[r2SCAN] luzonite Ga3AlAs4 (P-43m), Mo on Al's site, an ordered alloy: Q_Bader(Mo), q = +1 = 0.95 e, Q_Bader(Mo), q = -1 = 0.69 e